Calculations on H interstitial near the amorphous HfO2/amorphous In2O3 interface (0.6 Å into the amorphous In2O3 from interface 1, bonded to 1 O at charge +1, bonded to 2 Hf + 1 In at charge -1) with DFT-r2SCAN (remark: one site in one model; shallow levels aren't counted; its depth differs with its charge) yield a charge state stable throughout the band gap of amorphous In2O3 of 1 e.